| Compound | Functional | Remark | Standard deviation over sites at the top of the valence band of the effective correlation energy U [eV] |
|---|---|---|---|
| self-trapped holes (a peroxide at charge +2) in amorphous In-Zn oxide (In:Zn = 1:1) | HSE06 (relaxed in HSE06) | a learned potential made the glass; not checked against measurements, and a related check on crystals missed; the sites that gave a value needn't be typical | 0.36 |
| peroxide-type STH defect (q = +2) in a-InGaZnO (In/Ga/Zn = 2/3/1) | HSE06 (relaxed in HSE06) | a learned potential made the glass; not checked against measurements, and a related check on crystals missed | 0.48 |